Calculated properties

Formula	Case	Functional	Remark	Result
gaseous SiMe2(nPr)	name: dimethyl(propyl)silicon	ωB97M-V//ωB97X-D3(BJ)	-	Si 3p character of the excess-electron orbital in the relaxed anion 60 %; Si 3s character of the excess-electron orbital in the relaxed anion 19 %; H 1s character of the excess-electron orbital in the relaxed anion 9 %; C 2p character of the excess-electron orbital in the relaxed anion 6 %; root-mean-square radius of the excess electron's orbital at the optimized anion geometry 2.0 Å
α-cristobalite SiO$_{2}$(101) slab with 4.9 single Si–OH groups per square nanometer of surface	reaction O-SiH2I* + NH2 → O-SiHI* + NH3 (hydrogen abstraction by a radical; following O-H* + SiH2I2 → O-SiH2I* + HI; the grafted Si is bonded to one O of the surface), cell area 1.63 nm²	transition-state theory on r2SCAN+rVV10	not checked against measurements; depends by tenths of an eV on whether the radical is hydrogen-bonded; depends on whether the radical takes a hydrogen bond	log10 of the rate constant (s⁻¹) for reaction from the adsorbed state at 100 °C 11.0; log10 of the rate constant (s⁻¹) for reaction from the adsorbed state at 200 °C 11.1; log10 of the rate constant (s⁻¹) for reaction from the adsorbed state at 300 °C 11.2; log10 of the rate constant (s⁻¹) for reaction from the adsorbed state at 400 °C 11.3
Si(111) surface covered with adsorbed chlorine	reaction GeH4(g) + Cl* → H* + GeH3Cl(g) (exchange with a surface group; the two bonds swap partners) at a surface Si atom, 1.15 nm² supercell	RPBE//r2SCAN+rVV10	not checked against measurements	forward reaction barrier from the adsorbed state 2.64 eV; E$_{TS}$ relative to separated reactants 2.71 eV; reverse activation energy from the adsorbed products 2.68 eV; energetic span of the reaction path, desorption included (largest rise from any state to a later one) 2.71 eV
the gas-phase dissociative electron attachment e⁻ + Si(tBu)F3 → Si(tBu)F2 + F⁻	-	B2GP-PLYP-D3(BJ)//ωB97X-D3(BJ)	not checked against measurements	thermochemical threshold at 0 K 3.59 eV
charge-compensated Ca-doped tetragonal Hf$_{0.5}$Zr$_{0.5}$O$_{2}$ (P42/nmc) with Ca on 3.12% of cation sites and vacancies on 1.56% of O sites	ε$_{xx}$ = ε$_{yy}$ = -2% referred to the polar phase's (111) plane, this phase's own lowest-energy orientation, one SQS realization, Zr$_{16}$Hf$_{15}$CaO$_{63}$	DFT (PBEsol)	not checked against measurements; the tetragonal cell is distorted, and is tetragonal only on average	tr(ε$_{∞}$)/3 5.29
Al(CH$_{3}$)$_{3}$I* → Al(CH$_{3}$)$_{3}$* + I* on Cu(111)	-	r2SCAN+rVV10//rev-vdW-DF2	the same calculation in rev-vdW-DF2 missed its lab check; an adsorbate has partly split; only an estimate, as no saddle converged	activation energy (E$_{a}$) relative to the adsorbed reactant state 0.10 eV
amorphous Si$_{3}$N$_{4}$, surface groups: 4.3 NH$_{2}$/nm² + 4.3 NH/nm²	reaction N-H* + Ru(cymene)(chd) → N-Ru(cymene)(chd·H)* (Ru(cymene)(chd) = (1,3-cyclohexadiene)(p-cymene)ruthenium) at a full inhibitor layer of acetylacetone (enol) (bound by Hacac + NH2* → C5H7O2* + NH3; 3.4 per nm²), cell footprint 1.16 nm², gas pressure set to 10 Pa	transition-state theory on rev-vdW-DF2//r2SCAN+rVV10	not checked against measurements; from a constrained structure, not a true saddle; its edge-sharing tetrahedra may be unusually reactive; one patch of a glass that a learned potential made; the slab has a lower form; with estimated vibrations	decadic logarithm of the rate coefficient in s⁻¹ for reaction out of the adsorbed state at 250 °C -44.0
aqueous Ge(OH)$_{3}$-OSiH$_{3}$ + H$_{3}$PO$_{4}$ reaction (Ge–O cleavage, SiGe oxide cluster model)	1 M etchant, 3 more waters treated explicitly, associative channel	r2SCAN-D4/SMD//B3LYP-D4	this method missed its lab check; in ωB97M-V/SMD it lies below a neighboring minimum, so is no barrier from that side	Gibbs free energy of TS3 (Ge-O bond cleavage) relative to the separated reactants at 25 °C 29.5 kJ/mol
non-crystalline InGaZnO$_{4}$	In atom (bonded to 6 O; 2.59 Å from the defect) at interstitial H (charge +1; as a hydroxyl; nearest metals Ga at 2.3 Å, In at 2.6 Å, Ga at 2.6 Å, Zn at 2.7 Å and Ga at 2.9 Å)	HSE06 on r2SCAN geometries	such values missed their lab check, which had only other elements; a learned potential made the glass	quadrupole coupling constant C_Q of ¹¹⁵In 180 MHz
(001)-oriented ferroelectric BaTiO$_{3}$ film (P4mm) sandwiched between short-circuited rhodium-terminated RhAl(001) electrodes	16 cation planes thick, ending in TiO2 below and BaO above, CsCl-type RhAl strained to fit the film, abrupt single-domain model	r2SCAN+rVV10	not checked against measurements	lowest eigenvalue of the in-plane strain tensor of the electrode matched to the film (tension positive) -5.7 %; electrode ε$_{1}$ (higher principal value, matched to film, tensile +) -5.7 %
cubic In$_{2}$O$_{3}$	magnesium substituting for indium, charge 0, spin 1/2, on the In site with 6 O at a mean 2.19 Å, about C2 symmetry, nucleus: In with 6 O at 2.17 to 2.23 Å, 4.74 Å from the atom with the most spin, mean of 2 alike	DD-PBE0 on HSE06 geometries	a lower, rearranged state exists; the isotropic part lacks core polarization	isotropic part of the ¹¹⁵In hyperfine interaction -9.45 MHz; axial hyperfine parameter b for indium-115 (with A∥ = a + 2b) 0.27 MHz
gas-phase reaction Ti(N(CH3)2)2Cl2 → TiH(N(CH3)2)Cl2 + CH3NCH2	-	ωB97M(2)//PBE0-D3(BJ)	not checked against measurements	heat of reaction, ΔH, at 298 K 228.0 kJ/mol